{"formula": "B8P2As2Bi3Sb", "sg": "Pm", "xc": "GGA-PBEsol", "energy of mixing ΔE_mix (reference states: B₄PAsSb₂ and B₄PAsBi₂, both in space group R3m) [meV atom⁻¹]": 1.058}
{"formula": "Au₈In", "sg": "C2/m, no. 12", "case": "(100)-oriented surface, 12.9 Å film", "xc": "HSE12s", "computed VBM–CBM gap [eV]": 0.00}